Simulation summary

r2SCAN+rVV10 run on aniline adsorbed on bare GaN(10-10), coverage 1.01 per nm², intact (remark: not checked against measurements) finished: adsorption energy (negative if bound) = -2.03 eV
optB88-vdW//rev-vdW-DF2 run on the reaction CH3C(O)CHC(O)CH2O* → CH3C(O)CHC(O)CHO* + H* on Cu(111) (remark: not checked against measurements) finished: ΔE_rxn (species adsorbed separately) = 0.49 eV
HSE06 (partly with r2SCAN force constants) + T-matrix and Boltzmann transport run on beta-gallia in C2/m, nitrogen dopant on an oxygen site (N_O), threefold (two tetrahedral Ga neighbors) O site, neutral, 1 unpaired electron, 1e20 defects/cm³ (remark: the same calculation in r2SCAN missed its lab check; leaves out scattering by the defect's spin or reorientation) finished: mean phonon relaxation rate due to defect scattering at 1.5 THz = 0.086 ns⁻¹, mean phonon relaxation rate due to defect scattering at 2 THz = 0.30 ns⁻¹, mean phonon relaxation rate due to defect scattering at 3 THz = 1.3 ns⁻¹, mean phonon relaxation rate due to defect scattering at 4 THz = 6.1 ns⁻¹, mean phonon relaxation rate due to defect scattering at 6 THz = 18 ns⁻¹
PBEsol run on Si(110) with adsorbed H covering the rest of the surface, band of the bend of SiH bonded to Ge (mixed with the bend of H bonded to two Si; one mode per cell) at the reacting site after the step SiH2Cl* → SiH* + HCl(g) (at two bonded surface atoms (Ge-SiH2Cl and Ge-H)), 1.3 nm² cell (remark: not checked against measurements; the product may have lower forms; rough, from few k-points) finished: infrared intensity per cell, sum of the two in-plane polarizations = 16 km/mol
a mean-field microkinetic model on optB88-vdW//rev-vdW-DF2 (worse than guessing on published processes) run on thermal ALD of Ir on Ir(111) from IrCl3, then SiH(CH3)3, doses: 10 Pa for 2 s then 100 Pa for 10 s, with 5 s purges (remark: this model missed its lab check; no growth of Ir, with solid C favoured; that may be false, as this functional puts deposition too far uphill) finished: net per-cycle Ir growth at 100 °C = 0.00 atoms/nm², net per-cycle Ir growth at 200 °C = 0.00 atoms/nm², net per-cycle Ir growth at 300 °C = 0.00 atoms/nm²
transition-state theory on HSE06-D3(BJ)//r2SCAN+rVV10 run on clean InN(11-20), reaction Be (adatom) + In (top layer) → Be (top layer) + In (adatom) (an adatom's exchange into the top layer), 1.40 nm² cell (remark: not checked against measurements; its electronic state is in doubt) finished: decadic logarithm of the kinetic constant for passing over the barrier, k in s⁻¹, at 400 °C = 7.3, decadic logarithm of the kinetic constant for passing over the barrier, k in s⁻¹, at 550 °C = 8.3, decadic logarithm of the kinetic constant for passing over the barrier, k in s⁻¹, at 700 °C = 9.0
r2SCAN+rVV10 run on α-cristobalite SiO₂(101) carrying 4.9 Q3 silanols per nm², with 2.5 OH per nm² exchanged for Cl, 1.63 nm² cell (remark: from a provisional projection) finished: average ICOHP of the Cl-Si bonds for added Cl coordinated to 1 Si = -8.08 eV, average covalent bond order ICOBI between Cl and Si for newly added Cl bonded to 1 Si = 0.89
LDA run on Pr-doped monoclinic HfO₂ (P21/c) with Pr on 12.5% of cation sites and charge-compensating vacancies on 3.12% of O sites, stress-free, one quasi-random Hf28Pr4O62 cell (remark: not checked against measurements) finished: short lattice constant of the pseudocubic cell = 5.122 Å, intermediate pseudocubic lattice constant = 5.184 Å, longest cell edge in the pseudocubic setting = 5.263 Å
r2SCAN+rVV10 run on Mo native oxide, modeled as a-MoO₃ with 4.1 OH/nm², reaction O-H* + SiMe2(NMe2)2 → O-SiMe2(NMe2)* + HNMe2 (SiMe2(NMe2)2 = bis(dimethylamino)dimethylsilane), 1.46 nm² cell (remark: not checked against measurements; one patch of a glass that a learned potential made) finished: ΔE, separated reactants → separated products = -1.21 eV
r2SCAN+rVV10 run on hydroxylated wurtzite ZnO(10-10), with 3.0 terminal OH, 3.0 bridging OH and 3.0 H2O per nm², reaction O-H* + Hf(NEtMe)4 → O-Hf(NEtMe)3* + HNEtMe (first ligand exchange), 1.34 nm² cell (remark: not checked against measurements; includes a rearrangement after desorption) finished: E_des of the gaseous product = -0.16 eV
PBEsol on r2SCAN+rVV10 geometries run on thin-film AlN(0001) capacitor (wurtzite phase, VO₂-terminated SrVO₃(001) electrodes, short-circuited), 8 cation planes thick, cubic perovskite SrVO3 strained to fit the film, abrupt single-domain model (remark: the same calculation in r2SCAN+rVV10 missed its lab check; an electrode reconstructed; sensitive to spin; includes any change in the interface's bonding) finished: electron barrier with polarization pointing away from the electrode minus that with it pointing toward the electrode = 1.51 eV
transition-state theory on rev-vdW-DF2//r2SCAN+rVV10 run on pristine C54-TiSi₂(001), reaction HfCl4 → HfCl3* + Cl* at a full inhibitor layer of pyridine (bound by pyridine → C5H4N* + H*; 3.8 per nm²), less one molecule per cell,, 1.57 nm² cell, gas at 10 Pa (remark: not checked against measurements; a higher saddle may lie on the way; the product can fall back, so it assumes a further step that takes 1 s; the slab has a lower form; with estimated vibrations) finished: log10 of the net rate per site in s⁻¹ at 150 °C, ignoring competing reactions = -10.6, log10 of the net rate per site in s⁻¹ at 250 °C, ignoring competing reactions = -11.3, log10 of the net rate per site in s⁻¹ at 350 °C, ignoring competing reactions = -11.6
LC-ωPBE-D3(BJ)/SMD//B3LYP-D4 run on reaction of HCl with NbO(OH)₂–ONbO(OH)₂ (model compound for Nb₂O₅) that cleaves the Nb–O linkage in aqueous solution, 3 further explicit waters, etchant at 1 mol/L, its parts already together, a path on which the metal first binds the new group (remark: this method missed its lab check; the change with temperature is unreliable; the metal has fewer neighbors than in many solids, so may react far more easily than its film; the metal may hold too few waters; ωB97M-V's barriers on metals are below measured ones; forms with a further bridge, which can be much lower, were left out) finished: log₁₀(k_TST/s⁻¹) per bond (80 °C, [preassociated etchant] = 1 M) = 4.6
PBEsol run on W5Si3 in I4/mcm, off-center Cl on Si's site, the 4a Si site (remark: not checked against measurements) finished: ΔEf relative to the most stable Cl site (W-rich limit set by E_f = 0 for a native defect) = 0.48 eV, ΔEf relative to the most stable Cl site (Si-rich limit set by E_f = 0 for a native defect) = 2.29 eV, relative formation energy of Cl (most stable site = 0) at chemical potentials midway between the two limits = 1.25 eV
r2SCAN+rVV10 run on polar orthorhombic (Pca21) HfO2 with Al on 6.25% of the cation sites and compensating vacancies on 1.56% of the O sites, clamped to the polar phase's (111) plane at +1% biaxial strain, in its own lowest orientation, one quasi-random Hf30Al2O63 cell (remark: not checked against measurements) finished: relative energy (polar Pca2_1 film = 0) = 0.0 meV per formula unit
RPBE//rev-vdW-DF2 run on CH₃C(C)C(C)CH₂* dissociation to CH₂C(C)C(C)CH₂* + H* at the (0001) surface of ruthenium finished: reaction barrier measured from the adsorbed reactant = 1.12 eV
r2SCAN+rVV10 run on a-Si₃N₄ with 4.3 NH₂/nm² and 4.3 NH/nm², reaction N-H* + HfCl4 → N-HfCl3* + HCl at a full inhibitor layer of dichlorodimethylsilane (bound by SiMe2Cl2 + H* → SiC2H6Cl* + HCl; 2.6 per nm²), 1.16 nm² cell (remark: one patch of a glass that a learned potential made; the slab has a lower form) finished: Bader partial charge on the reacting N atom in the transition-state structure = -1.72 e, Bader partial charge on the reacting H atom in the transition-state structure = 0.43 e, Bader partial charge on the reacting Hf atom in the transition-state structure = 2.52 e, Bader partial charge on the reacting Cl atom in the transition-state structure = -0.58 e
PBEsol on r2SCAN geometries run on AlIr in Pm3̄m, substitutional Mg on the Ir sublattice at an anti-phase boundary on (110), with a shift of 1/2[1-11], after sliding sideways from the ideal structure (remark: not checked against measurements) finished: segregation energy at the site closest to the fault plane (negative = bound) = -0.765 eV
ωB97M-V/SMD//B3LYP-D4 run on H₂SO₄-assisted hydrolysis of the Si–O bond in the SiO₂ cluster model Si(OSiH₃)(OH)₂-OSiH₃ in aqueous solution, 3 further explicit waters, etchant at 1 mol/L, its parts already together, associative path (remark: this method missed its lab check) finished: ΔG(separated reactants → product complex) at 25 °C = 41.3 kJ mol⁻¹
rev-vdW-DF2 run on Mo(PF₃)₄ adsorbate on a Mo/Si-terminated (110) slab of tetragonal MoSi₂ (remark: this method missed its lab check) finished: formation energy (reference phases: Mo(s), HF(g), PH₃(g), H₂(g)) = -9.41 eV
ωB97M-V//PBE0-D3(BJ) run on gas-phase reaction Ga(Me-amd) + H2O → Ga(OH) + HMe-amd, Me-amd: N,N'-dimethylacetamidinato (remark: not checked against measurements) finished: ΔrH(298 K) = -11.7 kJ mol⁻¹, free energy change ΔG for the reaction at 298 K, 1 bar = -14 kJ mol⁻¹, free energy change ΔG for the reaction at 500 K, 1 bar = -17 kJ mol⁻¹, free energy change ΔG for the reaction at 700 K, 1 bar = -20 kJ mol⁻¹
LC-ωPBE-D3(BJ)/SMD//B3LYP-D4 run on the aqueous cleavage of the Si-O bond of SiH(OSiH3)2-OSiH3 (a cluster model of hydrogen silsesquioxane) by acid hydrolysis with H3O⁺, 3 further explicit waters, etchant at 1 mol/L, associative path (remark: this method missed its lab check; probably too high, as the hydronium must stay beside the bond) finished: effective activation Gibbs energy at 25 °C (maximum rise above the lowest preceding minimum, reactants included) = 89.2 kJ mol⁻¹, decadic logarithm of the Eyring–Polanyi rate per bond in s⁻¹ at 25 °C with etchant at 1 mol dm⁻³ = -2.8
ωB97M-V//ωB97X-D3(BJ) run on the gas-phase dissociation AlOCl → AlCl + O (remark: not checked against measurements) finished: bond dissociation energy D_0 = 4.17 eV
B3LYP-D4/C-PCM run on the third transition state in the aqueous cleavage of the Si-O bond of SiF-O at a corner of the cage Si4O6, whose other corners bear H (a cluster model of SiO2) by H3PO4, 3 further explicit waters, etchant at 1 mol/L, associative path; at this point: H transfer finished: Si-O bond distance (bond to the leaving group) = 1.881 Å, magnitude of the imaginary vibrational frequency = 362 cm⁻¹
HSE06 ΔSCF on r2SCAN geometries run on InGaZnO₄ in a low-density amorphous state at 4.75 g/cm³, Zn atom (neighbours O at 1.96, 1.96 and 2.15 Å; H at 1.73 Å; nearest metal Zn at 2.63 Å; 1.73 Å from the defect) at an O vacancy holding one H (charge +1; as H on metal; the missing O was bonded to 2 In and 1 Ga; nearest metals Ga at 1.9 Å, In at 2.4 Å, In at 2.9 Å, Zn at 3.3 Å and Zn at 4.0 Å) (remark: not checked against measurements; a learned potential made the glass; without the cell's charged background, about 0.2 eV higher per unit of positive charge) finished: Zn 2p XPS binding energy shift vs. the mean over Zn atoms in the defect-free film = 0.58 eV
ωB97M-V/SMD//B3LYP-D4 run on intermediate in the aqueous oxidation of the Si-H bond of Si(GeH3)F2-H (a cluster model of SiGe) by H2O2, 3 further explicit waters, etchant at 1 mol/L, multistep oxidation; at this point: adduct finished: Wiberg bond index (WBI) for the Si-H bond to the departing group = 0.86, net atomic charge of the silicon centre from intrinsic atomic orbitals = 1.35 e, IAO charge q(H) of the leaving atom = -0.21 e, Wiberg bond order (WBO) of the new silicon–oxygen bond = 0.48
optB88-vdW//rev-vdW-DF2 run on elementary step WO₂Cl₂* + Al* → WO₂Cl* + AlCl* on W(110) (remark: the same calculation in rev-vdW-DF2 missed its lab check; a pose with a barely broken bond is lower; the barrier may be too low, as DFT didn't follow the whole path) finished: ΔE‡ from the separately adsorbed reactants = 0.24 eV
r2SCAN run on amorphous In-Ga-Zn oxide (In:Ga:Zn = 1:3:6), O atom (bonded to 2 Ga and 1 Zn; 3.79 Å from the defect) at an O vacancy (charge 0; the missing O was bonded to 1 In, 1 Ga and 1 Zn; nearest metals Ga at 1.7 Å, In at 1.8 Å, Zn at 2.5 Å, Zn at 3.3 Å and Zn at 3.5 Å) (remark: such values missed their lab check; a learned potential made the glass) finished: ¹⁷O QCC (C_Q) = 5.23 MHz, EFG asymmetry parameter η = 0.53
transition-state theory on PBE0-D3(BJ) run on gas-phase reaction GaH2(NCO) → GaH + HNCO (remark: not checked against measurements) finished: log10(k∞/s⁻¹) at 200 °C = -12.3, log10(k∞/s⁻¹) at 300 °C = -7.8, log10(k∞/s⁻¹) at 400 °C = -4.5
r2SCAN run on face-centered cubic elemental silver, substitutional titanium impurity (Ti_Ag) (remark: the same calculation in PBEsol missed its lab check) finished: relaxation volume = 0.4 Å³, strain derivative of the formation energy under tensile biaxial strain in the (111) plane = -3 meV/%, ∂E_form/∂ε for [100] uniaxial loading with free lateral relaxation, tensile strain positive = 0 meV/%
harmonic transition-state theory on rev-vdW-DF2 run on reaction Co(iPr-amd)2* → Co(CH3CH(CH3)NC(CH3)NC(CH3)CH3)(iPr-amd)* + H* on Co/Si-terminated CoSi(100), iPr-amd: N,N'-diisopropylacetamidinate (remark: this method missed its lab check on barriers) finished: log10 kb (s⁻¹ per site, unit coverages) at 300 °C = 10.1, log10 of the reaction probability per incident gas molecule at 300 °C = 0.0
ωB97M-V/SMD//B3LYP-D4 run on aqueous reaction H2O + H14Si9 (SMILES [SiH2]1[SiH]2[SiH2][SiH]3[SiH2][SiH]1[SiH2][SiH]3[SiH2]2) → H14OSi9 (SMILES O[Si]12[SiH2][SiH]3[SiH2][SiH]([SiH2][SiH]1[SiH2]3)[SiH2]2) + H2, undissociated molecules at 1 mol/L in pure water, no explicit solvent (remark: checked against only a few measurements) finished: G(products) − G(reactants) at 25 °C = -37.0 kJ mol⁻¹, electronic energy of reaction = -24.1 kJ mol⁻¹